Simulation summary

PBEsol gives a random distribution of aluminum vacancies in AlY (Cmcm) (Al-site fraction 12%, overall site fraction 6.2/100) (remark: even the perfect host changes shape in PBEsol, so it may not keep this structure; many defects may have changed form on relaxing; a cell changed shape, which a film might not allow; not fully relaxed) a typical spacing from one aluminum atom to the closest other aluminum atom of 2.62 Å, a typical distance d(Al–Y) to the closest Y atom of 3.02 Å and a typical spacing from one yttrium atom to the closest other yttrium atom of 3.57 Å.
PBEsol predicts that randomly placed Zr vacancies in Zr4Al3 (P6/mmm) (6.2 per 100 lattice sites, or 11% of the Zr sites, begun with parallel moments) (remark: many defects may have changed form on relaxing; relaxed without spin) has a typical spacing from one aluminum atom to the closest other aluminum atom of 2.67 Å, a typical distance d(Al–Zr) to the closest Zr atom of 2.95 Å and a typical spacing from one zirconium atom to the closest other zirconium atom of 3.03 Å.